When P4/nmm LaSF(001) covered by Fm-3m CaS(100) is calculated with r2SCAN+rVV10 with HSE06 band edges, the band offset VBM(film) − VBM(substrate) is 0.289 eV and the band offset CBM(film) − CBM(substrate) is 1.33 eV.

We ran r2SCAN+rVV10 with HSE06 band edges on R-3c AlF3(10-14) covered by Pn-3m SiC2N4(110), lattice match 2 and found that its band offset VBM(film) − VBM(substrate) is 4.81 eV and its band offset CBM(film) − CBM(substrate) is -0.372 eV.

We ran r2SCAN+rVV10 with HSE06 band edges on R-3m Ca2AsI(10-14) covered by P-4m2 InGaSb2(001) [zincblende (100)] and found that its band offset VBM(film) − VBM(substrate) is 1.29 eV and its band offset CBM(film) − CBM(substrate) is -0.698 eV.

When P42/mnm MgH2(110) covered by Pnma MoO3(100) is calculated with r2SCAN+rVV10 with HSE06 band edges, the band offset VBM(film) − VBM(substrate) is -2.27 eV and the band offset CBM(film) − CBM(substrate) is -3.94 eV.

We ran r2SCAN+rVV10 with HSE06 band edges on I4/m Ga2Te5(101) covered by F-43m ScPdSb(110) and found that its band offset VBM(film) − VBM(substrate) is 1.12 eV and its band offset CBM(film) − CBM(substrate) is 0.0277 eV.

We ran r2SCAN+rVV10 with HSE06 band edges on Cmc21 BaMgF4(010) covered by Fm-3m BaO(100) and found that its band offset VBM(film) − VBM(substrate) is 5.17 eV and its band offset CBM(film) − CBM(substrate) is -1.06 eV.

When F-43m CdSe(110) covered by Fm-3m SrS(100), lattice match 3 is calculated with r2SCAN+rVV10 with HSE06 band edges, the band offset VBM(film) − VBM(substrate) is 0.149 eV and the band offset CBM(film) − CBM(substrate) is 2.17 eV.

We ran r2SCAN+rVV10 with HSE06 band edges on R-3 Ba2BiSbO6(10-14) covered by I-42d ZnCN2(110) and found that its band offset VBM(film) − VBM(substrate) is -1.28 eV and its band offset CBM(film) − CBM(substrate) is 0.939 eV.